r2SCAN meta-GGA predicts that rhombohedral TaNb3Co8 in R3m has a heat of formation of -0.01 eV atom⁻¹.